DFT results

Task: estimate the r2SCAN meta-GGA result for CaCu5-type ThNi5.
Answer: fraction of the positive contribution to thermal expansion canceled by modes with negative Grüneisen parameters at 300 K (r2SCAN) 0.00 % and mean linear thermal expansion coefficient at 300 K within the full quasi-harmonic approximation (r2SCAN) 10.2 ppm/K

Q: What does r2SCAN meta-GGA give for Al1 Co4 Fe3 [Im-3m]?
A: The fraction of the positive contribution to thermal expansion canceled by modes with negative Grüneisen parameters at 300 K (r2SCAN) is 0.00 % and the mean linear thermal expansion coefficient at 300 K within the full quasi-harmonic approximation (r2SCAN) is 8.7 ppm/K.

Task: estimate the r2SCAN meta-GGA result for Co3 Ni7 [C2/m].
Answer: fraction of the positive contribution to thermal expansion canceled by modes with negative Grüneisen parameters at 300 K (r2SCAN) 2 %, mean linear thermal expansion coefficient at 300 K within the full quasi-harmonic approximation (r2SCAN) 11.1 ppm/K and absolute deviation of the average CLTE at 300 K from 21 × 10⁻⁶/K, calculated with r²SCAN 10.5 ppm/K

Task: estimate the r2SCAN meta-GGA result for HfTa3C2 [P-3m1].
Answer: fraction of the positive contribution to thermal expansion canceled by modes with negative Grüneisen parameters at 300 K (r2SCAN) 0.00 % and mean linear thermal expansion coefficient at 300 K within the full quasi-harmonic approximation (r2SCAN) 4.7 ppm/K

Task: estimate the r2SCAN meta-GGA result for B2 Co2 Sc1 [I4/mmm].
Answer: fraction of the positive contribution to thermal expansion canceled by modes with negative Grüneisen parameters at 300 K (r2SCAN) 0.00 %, mean linear thermal expansion coefficient at 300 K within the full quasi-harmonic approximation (r2SCAN) 11.5 ppm/K and per-kelvin thermal expansion mismatch stress on a silicon wafer (using the r2SCAN expansivity) 3.21 MPa/K

Q: What does r2SCAN meta-GGA give for B4 Co5 Mg2 [Fmmm]?
A: The fraction of the positive contribution to thermal expansion canceled by modes with negative Grüneisen parameters at 300 K (r2SCAN) is 1 %, the mean linear thermal expansion coefficient at 300 K within the full quasi-harmonic approximation (r2SCAN) is 7.1 ppm/K and the Young's modulus × (r2SCAN average linear CTE at 300 K)² is 12.4 J/(m³ K²).

Task: estimate the r2SCAN meta-GGA result for β-Mg2V2O7.
Answer: fraction of the positive contribution to thermal expansion canceled by modes with negative Grüneisen parameters at 300 K (r2SCAN) 2 %, maximum directional CTE α_max (r2SCAN, 300 K) 30.7 ppm/K, minimum eigenvalue of the thermal expansion tensor at T = 300 K calculated with r2SCAN -3.0 ppm/K and lowest axial thermal expansion coefficient α_min at 300 K from r²SCAN -3.0 ppm/K

Q: What does r2SCAN meta-GGA give for CaYZn10 [Pmmm]?
A: The fraction of the positive contribution to thermal expansion canceled by modes with negative Grüneisen parameters at 300 K (r2SCAN) is 0.00 %, the mean linear thermal expansion coefficient at 300 K within the full quasi-harmonic approximation (r2SCAN) is 20.8 ppm/K and the Young's modulus × (r2SCAN average linear CTE at 300 K)² is 45.8 J/(m³ K²).

Task: estimate the r2SCAN meta-GGA result for O12 Ti3 W2 [Pbcn].
Answer: fraction of the positive contribution to thermal expansion canceled by modes with negative Grüneisen parameters at 300 K (r2SCAN) 377 %, maximum directional CTE α_max (r2SCAN, 300 K) -6.4 ppm/K, minimum eigenvalue of the thermal expansion tensor at T = 300 K calculated with r2SCAN -9.1 ppm/K and lowest axial thermal expansion coefficient α_min at 300 K from r²SCAN -9.1 ppm/K

Task: estimate the r2SCAN meta-GGA result for Pd2 Tl1 [Pnma].
Answer: fraction of the positive contribution to thermal expansion canceled by modes with negative Grüneisen parameters at 300 K (r2SCAN) 0.00 % and mean linear thermal expansion coefficient at 300 K within the full quasi-harmonic approximation (r2SCAN) 19.8 ppm/K

Q: What does r2SCAN meta-GGA give for B6 La1 [Pm-3m]?
A: The fraction of the positive contribution to thermal expansion canceled by modes with negative Grüneisen parameters at 300 K (r2SCAN) is 0.00 %, the mean linear thermal expansion coefficient at 300 K within the full quasi-harmonic approximation (r2SCAN) is 5.3 ppm/K and the average αK_T from 300 to 1000 K calculated with r²SCAN is 3.81 MPa/K.
Measurements on B6 La1 (Pm-3m) find a linear thermal expansion coefficient of 6.4 10⁻⁶/K (cubic, ceramic).

Q: What does r2SCAN meta-GGA give for C1 Mn6 N1 Sn2 [P4/mmm]?
A: The fraction of the positive contribution to thermal expansion canceled by modes with negative Grüneisen parameters at 300 K (r2SCAN) is 0.00 %, the mean linear thermal expansion coefficient at 300 K within the full quasi-harmonic approximation (r2SCAN) is 14.1 ppm/K and the Young's modulus × (r2SCAN average linear CTE at 300 K)² is 26.8 J/(m³ K²).

Q: What does r2SCAN meta-GGA give for sigma-Nb2Rh?
A: The fraction of the positive contribution to thermal expansion canceled by modes with negative Grüneisen parameters at 300 K (r2SCAN) is 0.00 %, the mean linear thermal expansion coefficient at 300 K within the full quasi-harmonic approximation (r2SCAN) is 7.4 ppm/K and the per-kelvin thermal expansion mismatch stress on a silicon wafer (using the r2SCAN expansivity) is 1.55 MPa/K.

Q: What does r2SCAN meta-GGA give for Pd2As [Cmc21]?
A: The fraction of the positive contribution to thermal expansion canceled by modes with negative Grüneisen parameters at 300 K (r2SCAN) is 24 % and the mean linear thermal expansion coefficient at 300 K within the full quasi-harmonic approximation (r2SCAN) is 7.1 ppm/K.

Q: What does r2SCAN meta-GGA give for WNi6Al [P4/mmm]?
A: The fraction of the positive contribution to thermal expansion canceled by modes with negative Grüneisen parameters at 300 K (r2SCAN) is 0.00 % and the mean linear thermal expansion coefficient at 300 K within the full quasi-harmonic approximation (r2SCAN) is 9.9 ppm/K.

Q: What does r2SCAN meta-GGA give for Th2S3-type Ti2O3 [Pnma]?
A: The fraction of the positive contribution to thermal expansion canceled by modes with negative Grüneisen parameters at 300 K (r2SCAN) is 0.00 %, the mean linear thermal expansion coefficient at 300 K within the full quasi-harmonic approximation (r2SCAN) is 7.7 ppm/K and the average αK_T from 300 to 1000 K calculated with r²SCAN is 6.85 MPa/K.
Measurements on Ti2O3 (R-3c) find a linear thermal expansion coefficient of -5.8 10⁻⁶/K (along a, 283 to 333 K).

Q: What does r2SCAN meta-GGA give for C2 Gd1 Ni1 [Amm2]?
A: The fraction of the positive contribution to thermal expansion canceled by modes with negative Grüneisen parameters at 300 K (r2SCAN) is 0.00 %, the mean linear thermal expansion coefficient at 300 K within the full quasi-harmonic approximation (r2SCAN) is 8.0 ppm/K and the Young's modulus × (r2SCAN average linear CTE at 300 K)² is 15.0 J/(m³ K²).

Q: What does r2SCAN meta-GGA give for Ge12 Ni19 [C2]?
A: The fraction of the positive contribution to thermal expansion canceled by modes with negative Grüneisen parameters at 300 K (r2SCAN) is 0.00 %, the mean linear thermal expansion coefficient at 300 K within the full quasi-harmonic approximation (r2SCAN) is 13.4 ppm/K and the per-kelvin thermal expansion mismatch stress on a silicon wafer (using the r2SCAN expansivity) is 2.47 MPa/K.

Task: estimate the r2SCAN meta-GGA result for WC-type MoN.
Answer: fraction of the positive contribution to thermal expansion canceled by modes with negative Grüneisen parameters at 300 K (r2SCAN) 0.00 % and mean linear thermal expansion coefficient at 300 K within the full quasi-harmonic approximation (r2SCAN) 7.9 ppm/K

Task: estimate the r2SCAN meta-GGA result for HfGeH [C2/m].
Answer: fraction of the positive contribution to thermal expansion canceled by modes with negative Grüneisen parameters at 300 K (r2SCAN) 0.00 %, mean linear thermal expansion coefficient at 300 K within the full quasi-harmonic approximation (r2SCAN) 8.8 ppm/K and r2SCAN-calculated strength of the thermoelastic relaxation at 300 K 10.41 parts per thousand

Q: What does r2SCAN meta-GGA give for KLi3TiO4 [P-1]?
A: The fraction of the positive contribution to thermal expansion canceled by modes with negative Grüneisen parameters at 300 K (r2SCAN) is 0.00 %, the mean linear thermal expansion coefficient at 300 K within the full quasi-harmonic approximation (r2SCAN) is 20.1 ppm/K and the Young's modulus × (r2SCAN average linear CTE at 300 K)² is 35.1 J/(m³ K²).

Task: estimate the r2SCAN meta-GGA result for Co2 Fe1 Sn3 [Pmma].
Answer: fraction of the positive contribution to thermal expansion canceled by modes with negative Grüneisen parameters at 300 K (r2SCAN) 0.00 % and mean linear thermal expansion coefficient at 300 K within the full quasi-harmonic approximation (r2SCAN) 17.2 ppm/K

Q: What does r2SCAN meta-GGA give for C1 Cr2 Ga1 [P6_3/mmc]?
A: The fraction of the positive contribution to thermal expansion canceled by modes with negative Grüneisen parameters at 300 K (r2SCAN) is 0.00 % and the mean linear thermal expansion coefficient at 300 K within the full quasi-harmonic approximation (r2SCAN) is 10.5 ppm/K.

Task: estimate the r2SCAN meta-GGA result for Ge1 O8 Pb3 [Immm].
Answer: fraction of the positive contribution to thermal expansion canceled by modes with negative Grüneisen parameters at 300 K (r2SCAN) 9 %, mean linear thermal expansion coefficient at 300 K within the full quasi-harmonic approximation (r2SCAN) 7.0 ppm/K, maximum directional CTE α_max (r2SCAN, 300 K) 9.0 ppm/K, minimum eigenvalue of the thermal expansion tensor at T = 300 K calculated with r2SCAN 3.5 ppm/K and lowest axial thermal expansion coefficient α_min at 300 K from r²SCAN 3.5 ppm/K

Q: What does r2SCAN meta-GGA give for Ca1 Pd2 Sc1 [P4/mmm]?
A: The fraction of the positive contribution to thermal expansion canceled by modes with negative Grüneisen parameters at 300 K (r2SCAN) is 0.00 % and the mean linear thermal expansion coefficient at 300 K within the full quasi-harmonic approximation (r2SCAN) is 17.1 ppm/K.

Q: What does r2SCAN meta-GGA give for antiperovskite Lu3AlC?
A: The fraction of the positive contribution to thermal expansion canceled by modes with negative Grüneisen parameters at 300 K (r2SCAN) is 0.00 % and the mean linear thermal expansion coefficient at 300 K within the full quasi-harmonic approximation (r2SCAN) is 7.6 ppm/K.

Q: What does r2SCAN meta-GGA give for D019 Ni3In?
A: The fraction of the positive contribution to thermal expansion canceled by modes with negative Grüneisen parameters at 300 K (r2SCAN) is 0.00 % and the mean linear thermal expansion coefficient at 300 K within the full quasi-harmonic approximation (r2SCAN) is 13.8 ppm/K.

Task: estimate the r2SCAN meta-GGA result for MnSn2 [I4/mcm].
Answer: fraction of the positive contribution to thermal expansion canceled by modes with negative Grüneisen parameters at 300 K (r2SCAN) 0.00 %, mean linear thermal expansion coefficient at 300 K within the full quasi-harmonic approximation (r2SCAN) 28.8 ppm/K and Young's modulus × (r2SCAN average linear CTE at 300 K)² 58.8 J/(m³ K²)

Q: What does r2SCAN meta-GGA give for SrV2O5 [Pmmn]?
A: The fraction of the positive contribution to thermal expansion canceled by modes with negative Grüneisen parameters at 300 K (r2SCAN) is 0.00 %, the mean linear thermal expansion coefficient at 300 K within the full quasi-harmonic approximation (r2SCAN) is 9.7 ppm/K and the adiabatic compression heating coefficient at 300 K calculated with the r²SCAN functional is 3.75 K/GPa.

Q: What does r2SCAN meta-GGA give for Fe1 N1 [F-43m]?
A: The fraction of the positive contribution to thermal expansion canceled by modes with negative Grüneisen parameters at 300 K (r2SCAN) is 62 % and the mean linear thermal expansion coefficient at 300 K within the full quasi-harmonic approximation (r2SCAN) is 1.4 ppm/K.

Q: What does r2SCAN meta-GGA give for As1 Sc3 Te2 [C2/m]?
A: The fraction of the positive contribution to thermal expansion canceled by modes with negative Grüneisen parameters at 300 K (r2SCAN) is 0.00 % and the mean linear thermal expansion coefficient at 300 K within the full quasi-harmonic approximation (r2SCAN) is 13.0 ppm/K.

Task: estimate the r2SCAN meta-GGA result for Ir1 La1 P1 [I4_1md].
Answer: fraction of the positive contribution to thermal expansion canceled by modes with negative Grüneisen parameters at 300 K (r2SCAN) 2 % and mean linear thermal expansion coefficient at 300 K within the full quasi-harmonic approximation (r2SCAN) 8.9 ppm/K